Calculations on In2Al4N3Sb3 (space group P3m1, #156) with DFT-PBEsol yield a bulk modulus K of 69 GPa.
Calculations on Ti7InN2 (space group Fm-3m, #225) with SevenNet-0 (machine-learned potential) yield a bulk modulus K of 141 GPa.
With DFT-PBEsol, we obtain for BeAg2GeSe4 (space group I-42m, #121) a bulk modulus K of 62 GPa.
With PET-OMAD-S (machine-learned potential), we obtain for ordered Sc0.5In0.5N (space group P-3m1, #164) a bulk modulus K of 187 GPa.
Calculations on YInTe2 (space group R-3m, #166) with SevenNet-l3i5 (machine-learned potential) yield a bulk modulus K of 26 GPa.
Calculations on LaHfP2 (space group R-3m, #166) with DFT-PBEsol yield a bulk modulus K of 111 GPa.
Calculations on TiIrRhCu (space group Pmmm) with DFT-PBEsol yield a bulk modulus K of 246 GPa.
With DFT-PBEsol, we obtain for SnHf2SiO8 (space group Immm, #71) a bulk modulus K of 221 GPa.
Calculations on LiCa4P3N6 (space group Im-3m, #229) with DFT-PBEsol yield a bulk modulus K of 69 GPa.
Calculations on pentacopper silicide (space group Cmmm, #65) with DFT-PBEsol yield a bulk modulus K of 169 GPa.
Calculations on V5RuGa2 (space group P-4m2) with DFT-PBEsol yield a bulk modulus K of 207 GPa.
Calculations on CuIn2 (space group Fm-3m, #225) with PET-OMAD-S (machine-learned potential) yield a bulk modulus K of 67 GPa.
Calculations on FeCu4S4 (space group I-42m, #121) with DFT-PBEsol yield a bulk modulus K of 95 GPa.
With DFT-PBEsol, we obtain for AlIn5N6 (space group R3, #146) a bulk modulus K of 144 GPa.
With rVV10, we obtain for Zr2SnAsTe2 (space group P-4m2) a bulk modulus K of 80 GPa.
With DFT-HSE06, we obtain for AgLa2Y (space group P4/mmm, #123) a bulk modulus K of 34 GPa.
With HISS, we obtain for RbLiTeCl6 (space group P312) a bulk modulus K of 13 GPa.
Calculations on CaMg3H4P4 (space group P2, #3) with DFT-r2SCAN (remark: doubtful: it relaxed to a cell whose proportions differ from the given one's by over 8%) yield a bulk modulus K of 29 GPa.
With DFT-HSE06, we obtain for ordered ScSe0.5S0.5 (space group R-3m, #166) a bulk modulus K of 97 GPa.
With SevenNet-l3i5 (machine-learned potential), we obtain for Hf2ZrCN2 (space group P3m1, #156) a bulk modulus K of 246 GPa.
With PET-OMat-S (machine-learned potential), we obtain for PtCo3 (space group Pm-3m, #221) a bulk modulus K of 118 GPa.
With DFT-HSE06, we obtain for YPt2Pd (space group P4/mmm, #123) a bulk modulus K of 166 GPa.
With DFT-PBEsol, we obtain for ScNbAs (space group P4/nmm) a bulk modulus K of 134 GPa.
Calculations on RuBiSe (space group P21/c) with DFT-r2SCAN yield a bulk modulus K of 118 GPa.